Calculated properties

According to r2SCAN+rVV10, an AbbA-BccB-CaaC-AccA-stacked 4-layer GaS (bottom-up stacking notation, uppercase anions) (remark: not checked against measurements) has a projected weight of the lowest-energy conduction band state on layer 1 from the bottom of 12 %, a projected weight of the lowest-energy conduction band state on layer 2 from the bottom of 32 %, a projected weight of the lowest-energy conduction band state on layer 3 from the bottom of 40 % and a projected weight of the lowest-energy conduction band state on layer 4 from the bottom of 17 %.